Simulation summary

formula & case & theory & remark & result \\
\hline
F on O's site in amorphous InGaZnO4 (cooled at 3 K/ps) & at an O site originally bonded to Ga at 1.89 Å, Ga at 1.89 Å, Ga at 1.92 Å & DD-PBE0 & a learned potential made the glass; not checked against measurements; one site in one model; one of its charges may have a lower form; includes a lasting rearrangement of the glass & trap depth E_c − E_t (+/-) -0.40 eV \\
gaseous TeH(NEt2) & name: (diethylamido)hydridotellurium & binary-encounter-Bethe (BEB) theory on G0W0 levels//ωB97X-D3(BJ) & not checked against measurements & total cross section for ionization by electron impact at 70 eV 20.3 Å²; total cross section for ionization by electron impact at 100 eV 19.3 Å²; total cross section for ionization by electron impact at 200 eV 14.8 Å²; total cross section for ionization by electron impact at 500 eV 8.48 Å²; total cross section for ionization by electron impact at 1000 eV 5.09 Å² \\